Computed values

## Nb3Ru (No. 123)
phonons alone in r2SCAN, at 300 K results
electronic mean free path ℓ at T = 300 K calculated with r²SCAN: 13.1 nm

## CaNiGeH (P4/nmm)
phonons alone in r2SCAN, at 300 K results
electronic mean free path ℓ at T = 300 K calculated with r²SCAN: 6.9 nm